Simulation summary

Calculations on the reaction Ru(tmm)(CO)3 → Ru(tmm)(CO)2* + CO* (Ru(tmm)(CO)3 = tricarbonyl(trimethylenemethane)ruthenium) on W(110) surface covered by half a monolayer of oxygen on triply coordinated sites in a (2×1) pattern (10 Pa gas pressure, 1.13 nm² cell) with transition-state theory on rev-vdW-DF2//r2SCAN+rVV10 (remark: this method missed its lab check on sticking probabilities; a lower path may exist; a lower, reacted state exists; the saddle may be that of another motion) yield a log10 of the back-reaction rate constant in s⁻¹ at 250 °C of 8.4.